intermetallic Ru6AgNi (space group P-6m2, #187) (on the lattice of Co6AgNi) was studied in LDA (VWN), where its calculated bandgap energy equals 0.00 eV.
SiO2 (space group Fd-3m, #227) (-1.2% uniaxial strain along [001]) was studied in DFT-PBE (remark: doubtful), where its reciprocal of the direction-averaged inverse hole effective mass equals 1.394 m_0.